Computed values

## Co(EtCp)2 adsorbed on Si-terminated CoSi2(111) precovered with 4.7 I per nm², 1.49 nm² cell
r2SCAN+rVV10//rev-vdW-DF2 results
remark: the same calculation in rev-vdW-DF2 missed its lab check on clean surfaces; includes a transfer of charge that depends on the cell, and is probably overstated
adsorption energy, with more negative values meaning stronger binding: -1.40 eV
change in E_ads with respect to the pristine surface (positive = less strongly bound): 0.56 eV

## amorphous multicomponent oxide with In, Ga and Zn cations in a mole ratio of 3:2:1, O atom (bonded to 1 In and 2 Ga; 2.93 Å from the defect) at an O vacancy holding one H (charge +1; as H on metal; the missing O was bonded to 1 In, 1 Ga and 1 Zn; nearest metals Ga at 1.7 Å, In at 2.0 Å, Zn at 3.2 Å, Ga at 3.2 Å and In at 3.7 Å)
HSE06 on r2SCAN geometries results
remark: such values missed their lab check; a learned potential made the glass; includes a lasting rearrangement of the glass
¹⁷O C_Q: 5.79 MHz

## OH-terminated 4H-SiC(0001) (one OH per surface Si atom), band of the O-H stretch of hydrogen-bonded OH bonded to Si (the 2nd highest in wavenumber of 3 such; one mode per cell) at the reacting site after the step O-H* + HfCl4 → O-HfCl3* + HCl, cell area 1.0 nm²
DFT-PBEsol results
remark: not checked against measurements; an idealized termination; the product may have lower forms; rough, from few k-points
integrated IR absorption intensity per cell, summed over both in-plane polarisations: 520 km/mol

## amorphous GaZnO_x (Ga/Zn = 2/1), Ga atom (with a share of the trapped electrons; neighbours O at 1.84, 1.85 and 1.95 Å; nearest metal Ga at 2.43 Å; 1.62 Å from the defect) at an O vacancy (charge 0; the missing O was bonded to 2 Ga and 2 Zn; nearest metals Ga at 1.6 Å, Ga at 1.8 Å, Zn at 2.5 Å, Zn at 2.6 Å and Zn at 2.8 Å)
DFT-r2SCAN results
remark: such values missed their lab check; a learned potential made the glass
C_Q(⁷¹Ga): -19.1 MHz
asymmetry parameter η of the electric field gradient tensor: 0.56

## cubic RuAl (ruthenium aluminide) (space group No. 221), scandium diffusion via vacancies, at an Al lattice site with a paired Al vacancy, rich limits bounded by the pure elements or by spontaneously forming vacancies, no competing compounds included
PBEsol on r2SCAN geometries results
remark: the same calculation in r2SCAN missed its lab check; a structure wasn't relaxed in its final electronic state; an upper bound; the vacancy wasn't relaxed in its final electronic state; diffusion in real samples may be far faster
activation energy for diffusion including vacancy formation in the ruthenium-rich limit: 5.74 eV
activation energy for diffusion including vacancy formation in the aluminum-rich limit: 7.00 eV

## ZrC (space group Fm-3m), Co migration by the vacancy mechanism, on Zr's site, paired with a vacancy of Zr
HSE06 on r2SCAN geometries results
remark: not checked against measurements; a lower path may be missing; a hybrid on so coarse a k-mesh is unreliable in a metal; activation energies built on it missed their lab check
3D migration barrier: 4.90 eV
peak energy of the highest impurity–vacancy exchange step, measured from the most strongly bound impurity–vacancy pair: 4.90 eV

## amorphous GaZnO_x (Ga/Zn = 1/1), Ga atom (bonded to 4 O at 1.82 to 1.96 Å), quenched structure 4, no defects
HSE06 on r2SCAN geometries results
remark: such values missed their lab check; a learned potential made the glass
C_Q(⁷¹Ga): -30.3 MHz

## amorphous InGaO_x (In/Ga = 1/1), O atom (bonded to 2 In and 1 Ga; 2.60 Å from the defect) at an O vacancy with one H 3.0 Å away (charge +1; as H on metal; the missing O was bonded to 2 In and 2 Ga; the metals nearest to the vacant site are In at 2.2 Å, Ga at 2.4 Å, Ga at 2.4 Å, In at 2.8 Å and Ga at 3.4 Å)
HSE06 on r2SCAN geometries results
remark: such values missed their lab check; a learned potential made the glass
¹⁷O C_Q: 5.92 MHz

## gaseous Ni(C2H5)I(PF3)3
ωB97X-D3(BJ) results
permanent dipole moment: 3.21 D

## corundum (alumina), technetium-for-aluminum substitution (TcAl), charge 0, spin 1, about C1 symmetry, nucleus: Al with 6 O at 1.85 to 1.99 Å, 3.53 Å from the atom with the most spin
r2SCAN on HSE06 geometries results
remark: the isotropic part lacks core polarization
a_iso(²⁷Al): 7.17 MHz
axial part b of the aluminum-27 hyperfine interaction (A∥ = A_iso + 2b): 0.85 MHz

## clean GaAs(110) surface with an adsorbed Re_4 cluster, adsorption only, no surface reaction
HSE06+D3(BJ)//r2SCAN+rVV10 results
remark: the same calculation in r2SCAN+rVV10 missed its lab check; may include a change of the surface itself; an atom lies within the surface; rests on an intact structure that is metastable against reacting with the surface; the flat form isn't level
energy difference between heaped or upright and flat-lying structures (former minus latter): 1.10 eV

## InAlP2 (P-4m2) with Cd on 12.5% of the Al sites (1.4×10²¹ cm⁻³), ordered alloy, periodic array of neutral dopants, at the undoped r2SCAN lattice, no spin-orbit coupling
HSE06 on r2SCAN geometries results
remark: this method missed its lab check
calculated Eg(charged) − Eg(neutral) for the undoped host with as many holes in jellium: 0.011 eV
Drude effective mass of the pure host with as many valence-band holes on a homogeneous negative background: 0.664 mₑ
bare plasma frequency ωp of the pristine host at equal hole density in a uniform neutralising background: 1.68 eV

## bixbyite In2O3 (space group Ia-3), Zn on In's site, C2-symmetric In site, neutral, 1 unpaired electron, 1e20 defects/cm³, 300 K, relaxation-time approximation
HSE06 (partly with r2SCAN force constants) + T-matrix and Boltzmann transport results
remark: the same calculation in r2SCAN missed its lab check; leaves out scattering by the defect's spin or reorientation; the change in the bonds probably reaches beyond the atoms calculated
frequency at which the cumulative κL reaches 50% of its total: 1.3 THz
phonon MFP at 50% thermal conductivity accumulation: 140 nm

## monoclinic HfO2 (space group P21/c), C on O's site next to La on Hf's site, in its lowest form at each charge
DFT-HSE06 results
remark: the supercell may bias an open shell's anisotropy; not checked against measurements
lowest principal value of the force dipole tensor at defect charge q = 0 (positive when it dilates the crystal): 17.7 eV
second-largest principal component of the elastic dipole tensor for charge state 0 (positive if the defect expands the lattice): 24.7 eV
P1 in the 0 charge state (elastic dipole principal values ordered P1 ≥ P2 ≥ P3, positive for dilatation of the crystal): 33.0 eV

## N2H4 on Cp-precovered Ir(111) (1.9 Cp/nm²), surface cell area 1.61 nm²
rev-vdW-DF2 results
remark: this method missed its lab check on clean surfaces; the layer has a lower arrangement that the search missed
adsorption energy, with more negative values meaning stronger binding: -1.40 eV

## NH2- and NH-covered beta-phase Si3N4(0001) (6.0 and 6.0 per nm², respectively), N atom (in Cl3H3N2W; bonded to 2 H and N; accepting an H bond from N, donating an H bond to Cl) of the adsorbed product of the step N-WCl4* + N2H4 → N-WCl3(NHNH2)* + HCl (earlier: WCl5 binds at N-H and loses Cl as HCl), at a coverage of 0.67/nm²
r2SCAN ΔSCF on r2SCAN+rVV10 geometries results
remark: its lab check passed, but had no case like this; the product may have lower forms
N 1s binding energy (referenced to the vacuum level of the adsorbate-free surface, calibrated to one measured line): 403.29 eV
binding energy offset of the nitrogen 1s photoemission peak from the substrate's own peak: 2.87 eV
initial-state part of BE(N 1s) − BE(substrate N 1s): 1.84 eV
final-state (screening) contribution to the N 1s binding energy shift from the substrate line: 1.03 eV

## baddeleyite (zirconia), complex of a nitrogen-for-oxygen substitution and a chlorine-for-oxygen substitution (NO–ClO), charge -1, spin 1/2, on the O site with 4 Zr at a mean 2.21 Å and the O site with 3 Zr at a mean 2.09 Å, about C1 symmetry, nucleus: Zr with 7 O at 2.06 to 2.30 Å, 5.56 Å from the atom with the most spin
PBEsol on HSE06 geometries results
remark: hardly checked against measurements for such a metal; the orbital term is left out, and may be large; the isotropic part lacks core polarization
axial hyperfine parameter b of ⁹¹Zr (defined by A∥ = a + 2b): 0.46 MHz

## B1 magnesium oxide, complex of a nitrogen-for-oxygen substitution and a lithium-for-magnesium substitution (NO–LiMg), charge 0, spin 1, about C2v symmetry, nucleus: N with 5 Mg at 2.19 to 2.25 Å and 1 Li at 2.28 Å, part of the defect and with the most spin
DFT-HSE06 results
principal component of A(¹⁴N) with the smallest absolute value: -27.7 MHz
¹⁴N HFC principal value Aii (second largest in magnitude): 29.6 MHz
largest-magnitude principal component of the nitrogen-14 hyperfine interaction: 31.2 MHz
core polarisation term of the ¹⁴N isotropic HFCC: -38.0 MHz

## the reaction CH3C(CH)CH3* → CH3CCH3* + CH* on Mo/Si-terminated tetragonal MoSi2(110)
optB88-vdW//rev-vdW-DF2 results
remark: not checked against measurements
ΔE_rxn (species adsorbed separately): -0.45 eV

## clean (10-10)-oriented GaN surface, F atom (bonded to Ga of the surface; F-surface Ga 1.75 Å) of reacted SF6 (split into F3S (on N), F (on N) and 2 × F (on Ga)), at a coverage of 1.01/nm²
PBEsol ΔSCF on r2SCAN+rVV10 geometries results
remark: not checked against measurements; other products may be lower
F 1s binding energy shift relative to F bonded to S in gas-phase SF6: -6.22 eV

## amorphous In-Ga oxide (In:Ga = 1:5), O atom (bonded to 3 In and 1 Ga; 3.69 Å from the defect) at interstitial H (charge -1; as H on metal; nearest metals Ga at 1.6 Å, In at 2.0 Å, In at 3.3 Å, Ga at 3.4 Å and Ga at 3.5 Å)
DFT-r2SCAN results
remark: not checked against measurements; a learned potential made the glass; usually not the lowest form at this charge; without the cell's charged background, about 0.2 eV higher per unit of positive charge; with the core hole its sign may differ
initial-state ΔBE(O 1s) vs. the O mean in the defect-free film: 0.20 eV
initial-state contribution to the O 1s binding energy shift, referenced to the same atom with no defect present: 0.00 eV

## gas-phase proton-transfer reaction WO2Cl2 + CH3SH → WO2(CH3S)Cl + HCl
ωB97X-D3(BJ) results
entropy of the singlet transition state relative to the separated reactants at 298 K and 1 bar: -165.1 J/(mol K)
zero-point energy correction to the activation enthalpy from separated reactants (singlet pathway): -3.9 kJ mol⁻¹

## gas-phase abstraction Ni(EtCp)2 + CH3 → Ni(cyclo[C(CH2CH2)CHCHCHCH])(EtCp) + CH4
ωB97X-D3(BJ) results
remark: spin-contaminated
Δ‡S at 298 K and 1 bar (doublet PES, referenced to separated reactants): -148.8 J/(mol K)
ZPE correction to the doublet barrier height measured from the isolated reactants: -3.3 kJ mol⁻¹

## Re diffusion along the Σ9 (114)[1-10] symmetric tilt grain boundary in bcc Mo
RPBE results
remark: the same calculation in r2SCAN missed its lab check
migration activation energy Em of interstitial(cy) Re parallel to [1-10]: 1.01 eV
migration activation energy Em of interstitial(cy) Re parallel to [22-1]: 1.18 eV

## atomic Ag incorporated interstitially in a-C:H ([H] = 36 at.%), in the 0 charge state, mean over the most stable site of each cell
PBEsol on r2SCAN geometries results
remark: not checked against measurements; the glass is a bond-switching model; charge or spin leaves the guest in some cells; an electronic state is unsure
solution energy referenced to bulk Ag: 2.35 eV
incorporation energy relative to an isolated Ag atom: -0.74 eV

## amorphous GaZnO_x (Ga/Zn = 5/1), O atom (of a hydroxyl; neighbours Ga at 1.89 Å (which has 4 O), Ga at 1.89 Å (4 O); H at 0.973 Å; 0.97 Å from the defect) at interstitial H (charge +1; as a hydroxyl; nearest metals Ga at 2.4 Å, Ga at 2.4 Å, Ga at 2.8 Å, Ga at 3.0 Å and Ga at 3.1 Å), 1 eV broadening applied, energy calibrant: measured ZnO peak
LAK with a full core hole on r2SCAN geometries results
remark: not checked against measurements; a learned potential made the glass
O K-edge XANES peak cross-section (only peak): 1.93 Mb

## A-type lanthanum oxide, complex of a germanium-for-lanthanum substitution and an aluminum-for-lanthanum substitution (GeLa–AlLa), charge -1, C1 but nearly Cs symmetry, local vibrational mode: the 2nd highest of 4, mainly a stretch of O-Al
HSE06 at r2SCAN's lattice results
remark: its lab check passed, but had no case like this
harmonic wavenumber ν̃: 668 cm⁻¹

## P grain-boundary diffusion in fcc Rh along the Σ5 (310)[001] symmetric tilt boundary
DFT-r2SCAN results
remark: this method missed its lab check
segregation energy referenced to the solute's lowest-energy site in bulk Rh (negative values favor segregation): -1.80 eV

## Hf0.5Zr0.5O2:Lu (Pca2₁, 6.25% cation-site substitution, 1.56% of O sites vacant for charge balance), (001) layer under equibiaxial strain of -2%, one Hf15Zr15Lu2O63 special quasi-random cell, domain-wall-free switching with interchange of spacer and polar sublayers
DFT-PBEsol results
remark: not checked against measurements
switching barrier Eb: 50.5 meV per formula unit
E_reversed − E_initial (dopants fixed in place): 20.2 meV per formula unit
spontaneous polarization Ps (half the switched charge along c): 55.2 μC/cm²

## SiMe3(NHSiMe3) adsorbed on hydroxylated wurtzite ZnO(0001), with 5.6 bridging OH per nm², adsorbed as the whole molecule, 0.92 per square nanometre
r2SCAN+rVV10 results
remark: the slab has an unscreened polarization field; a bond of the surface opens
min. d(H···O), H-bond with the adsorbed molecule's N-H as the donor: 1.89 Å
largest change in N-H bond length on adsorption: 0.025 Å

## 2H-aluminum nitride, complex of an oxygen-for-nitrogen substitution and a lithium-for-aluminum substitution (ON–LiAl), charge +1, spin 1, about Cs symmetry, nucleus: Al with 4 N at 1.87 to 1.92 Å, 1.92 Å from the atom with the most spin, mean of 2 alike
r2SCAN on HSE06 geometries results
²⁷Al quadrupolar coupling constant: 5.66 MHz
Voronoi spin population of the atom: 0.000 electrons

## C vacancy with added 4 H near the interface of SiO2 on the polar faces of 4H-SiC, depth 3.8 Å in the 4H-SiC, SiO2 on Si-face (0001), interface 1
HISS results
remark: one site in one model; one charge is only metastable; the same calculation in HSE06 missed its lab check
ε(+1/0) − E_VBM, 4H-SiC: -0.11 eV